Calculated properties

crystal & space group & case & method & result \\
\hline
In₃GaBP₅ & R3m & - & PET-OMat-S (machine-learned potential) & bulk modulus 67 GPa \\
AuPb & P6₃/mmc & constrained to the AuSn lattice & HSE06 & density of states within about 0.2 eV of the Fermi level 0.290 states/eV per atom; mean Fermi velocity 13.49 10⁵ m/s; shear modulus (Hill average) 17.40 GPa; Young's modulus (Hill average) 49.61 GPa; elastic constant C11 122.2 GPa; elastic constant C12 113.1 GPa \\